Computed values

According to DFT (PBEsol), Ag$_2$CsI$_3$ (Cmcm, #63) has a K$_0$ of 11 GPa.

According to GFN1-xTB (tight binding), ordered Ge$_{0.75}$Sn$_{0.25}$ (P$\bar{4}$m2, #115) (-1.2% [110] uniaxial strain) has a mean atomic volume of 26 Å3/atom.